DFT results

According to DFT-PBE, a hafnium substitutional on tungsten (Hf_{W}) in WTiSi2 (space group P-6m2) (1 in every 9 substituted) has a substitution energy of -0.47 eV.
At the MACE-MPA-0 (machine-learned potential) level, a mercury substitutional on indium (Hg_{In}) in a sheet of ordered In0.5Ga0.5Se (1 in every 8 substituted) shows a substitution energy of 0.61 eV.